## CaCdF4 [Pmmn], 2 + 2 superlattice
DFT-r2SCAN results
energy of formation: -3.37 eV per atom